DFT results

| Compound | Symmetry | Case | Functional | Remark | Result | measured |
|---|---|---|---|---|---|---|
| monoclinic Pb4C3Ge | Cm, monoclinic | - | DFT-r2SCAN | - | average DOS within approximately ±0.2 eV of the Fermi level 0.327 states/eV per atom | - |
| IrCuAl | Fmmm | - | DFT-PBEsol | - | average DOS within approximately ±0.2 eV of the Fermi level 0.431 states/eV per atom | - |
| W2AuAl5 | P4/mmm | +1.5% biaxial strain in the (001) plane | DFT-r2SCAN | doubtful | average DOS within approximately ±0.2 eV of the Fermi level 0.148 states/eV per atom | - |
| TiSSe | - | free-standing 2D crystal | DFT-PBEsol | - | average DOS within approximately ±0.2 eV of the Fermi level 0.272 states/eV per atom | - |
| Al2Ga3N3As2 | R3m | - | DFT (LDA) | doubtful | average DOS within approximately ±0.2 eV of the Fermi level 0.196 states/eV per atom | - |
| WNbS4 | P-6m2 | on the lattice of WReS4 | DFT (LDA) | - | average DOS within approximately ±0.2 eV of the Fermi level 0.415 states/eV per atom | - |
| orthorhombic iron ditelluride | - | - | DFT (LDA) | - | average DOS within approximately ±0.2 eV of the Fermi level 0.118 states/eV per atom | - |
| monoclinic Cu2AgGe | Pm, monoclinic | -4.5% strain applied along the [010] axis | DFT (LDA) | - | average DOS within approximately ±0.2 eV of the Fermi level 0.281 states/eV per atom | - |
| modderite (cobalt arsenide) | - | - | DFT-PBEsol | - | average DOS within approximately ±0.2 eV of the Fermi level 0.630 states/eV per atom | - |
| Ti4NbN5 | C2/m | +2% uniaxial strain along [100], other dimensions held | DFT-r2SCAN | - | average DOS within approximately ±0.2 eV of the Fermi level 0.432 states/eV per atom | - |
| hexagonal molybdenum mononitride | P-62m, hexagonal | cell parameters taken from TaN | PBE+SOC | - | average DOS within approximately ±0.2 eV of the Fermi level 1.009 states/eV per atom | - |
| cubic RuSi2 | Fm-3m, cubic | - | DFT (LDA) | - | average DOS within approximately ±0.2 eV of the Fermi level 0.760 states/eV per atom; average Fermi velocity 5.570 10⁵ m/s | - |
| orthorhombic Nb2TaC3 | Immm, orthorhombic | under biaxial strain of +1.5% in the (001) plane | DFT-PBEsol | - | average DOS within approximately ±0.2 eV of the Fermi level 0.354 states/eV per atom; total energy per atom referenced to zero strain 10.66 meV per atom; average in-plane stress (σxx + σyy)/2 (tensile > 0) 9.757 GPa | - |
| tetragonal HgPbSeTe | P4/mmm, tetragonal | at p = 6 GPa | DFT-PBEsol | - | average DOS within approximately ±0.2 eV of the Fermi level 0.243 states/eV per atom; average Fermi velocity 7.747 10⁵ m/s | - |
| 1T-titanium diselenide | P-3m1, trigonal | under biaxial strain of -1.6% in the (0001) plane | DFT (LDA) | - | average DOS within approximately ±0.2 eV of the Fermi level 0.337 states/eV per atom; average Fermi velocity 4.547 10⁵ m/s; total energy per atom referenced to zero strain 4.810 meV per atom; average in-plane stress (σxx + σyy)/2 (tensile > 0) -2.421 GPa | - |
| orthorhombic Al4AgNi3 | Cmmm, orthorhombic | +1.5% biaxial (001) strain at constant perpendicular cell length | DFT-PBE | - | average DOS within approximately ±0.2 eV of the Fermi level 0.329 states/eV per atom | - |
| rhombohedral Al2TiLaO6 | R32, rhombohedral | cell parameters taken from LaYAl2O6 | DFT-PBE | - | average DOS within approximately ±0.2 eV of the Fermi level 0.310 states/eV per atom; spin polarisation near the Fermi level 100 %; maximum spin magnetic moment on a single atom 0.756 Bohr magnetons | - |
| rhombohedral In4AuPt | R-3m, rhombohedral | +2.25% biaxial (0001) strain at constant perpendicular cell length | DFT-PBEsol | - | average DOS within approximately ±0.2 eV of the Fermi level 0.376 states/eV per atom; total energy per atom referenced to zero strain 12.45 meV per atom; average in-plane stress (σxx + σyy)/2 (tensile > 0) 3.822 GPa | - |
| FeCoPdNi | Pmmm | -3% uniaxial strain along [100], other dimensions held | DFT-PBEsol | - | average DOS within approximately ±0.2 eV of the Fermi level 0.673 states/eV per atom; spin polarisation near the Fermi level -56.91 %; maximum spin magnetic moment on a single atom 2.794 Bohr magnetons; longitudinal stress in uniaxial tension (+) or compression (−) -9.087 GPa | - |
| orthorhombic Mo3W | Pmma, orthorhombic | - | DFT (LDA) | - | average DOS within approximately ±0.2 eV of the Fermi level 0.584 states/eV per atom | - |
| tetragonal MoHfN2 | P4/nmm, tetragonal | - | revPBE | - | average DOS within approximately ±0.2 eV of the Fermi level 0.639 states/eV per atom | - |
| CuZn | R-3m | - | DFT (LDA) | - | average DOS within approximately ±0.2 eV of the Fermi level 0.270 states/eV per atom | - |
| trigonal W3Ta2CN4 | P3m1, trigonal | - | DFT-PBE | - | average DOS within approximately ±0.2 eV of the Fermi level 0.417 states/eV per atom | - |
| NiO | P42/mnm | - | DFT-PBE | - | average DOS within approximately ±0.2 eV of the Fermi level 0.911 states/eV per atom; spin polarisation near the Fermi level -54.50 %; maximum spin magnetic moment on a single atom 1.433 Bohr magnetons | NiO (NaCl type): ordered moment 1.8 μB (for Ni, low temperature, neutron diffraction) |